Computed values

According to HSE06+D3(BJ), C3H6Cl6Si3 (P-1) (remark: without LO-TO splitting) has a maximum zone-center phonon frequency (no LO-TO splitting) of 3135 cm^-1.

According to MACE-MPA-0 (machine-learned potential), Ni5PdB2 (Immm) (remark: without LO-TO splitting) has a maximum zone-center phonon frequency (no LO-TO splitting) of 549 cm^-1.

At the HSE06 hybrid DFT level, AgCs2GeBr5Cl (I4mm) (remark: without LO-TO splitting) shows a maximum zone-center phonon frequency (no LO-TO splitting) of 180 cm^-1.

At the SevenNet-0 (machine-learned potential) level, MgCa2O2I2 (C2/m) (remark: without LO-TO splitting) shows a maximum zone-center phonon frequency (no LO-TO splitting) of 589 cm^-1.

At the vdW-DF3-opt2 level, CuLiSe (P6_3/mmc) (remark: without LO-TO splitting) shows a maximum zone-center phonon frequency (no LO-TO splitting) of 336 cm^-1.

According to PET-OMAD-S (machine-learned potential), ScZrC4 (P6/mmm) (remark: doubtful: it relaxed to a cell whose proportions differ from the given one's by over 8%; without LO-TO splitting) has a maximum zone-center phonon frequency (no LO-TO splitting) of 544 cm^-1.

At the r2SCAN+D3(BJ) level, C18H10F3NO6S4 (P-1) (at 1 GPa) (remark: doubtful: the cell isn't fully relaxed; without LO-TO splitting) shows a maximum zone-center phonon frequency (no LO-TO splitting) of 3226 cm^-1.

According to r2SCAN meta-GGA, a two-dimensional structure of PtSn2S6 (remark: without LO-TO splitting) has a maximum zone-center phonon frequency (no LO-TO splitting) of 343 cm^-1.

At the PET-OMat-S (machine-learned potential) level, Ag7Nb (Fm-3m) (remark: without LO-TO splitting) shows a maximum zone-center phonon frequency (no LO-TO splitting) of 173 cm^-1.

According to PET-OMat-S (machine-learned potential), Hg2CdCo6Si3 (Cmmm) (remark: without LO-TO splitting) has a maximum zone-center phonon frequency (no LO-TO splitting) of 365 cm^-1.

According to PET-OMat-S (machine-learned potential), Pd2Co7 (P-62m) (remark: without LO-TO splitting) has a maximum zone-center phonon frequency (no LO-TO splitting) of 293 cm^-1.

According to MACE-MPA-0 (machine-learned potential), Ca2LaYMg4Si4 (C2/m) (remark: without LO-TO splitting) has a maximum zone-center phonon frequency (no LO-TO splitting) of 324 cm^-1.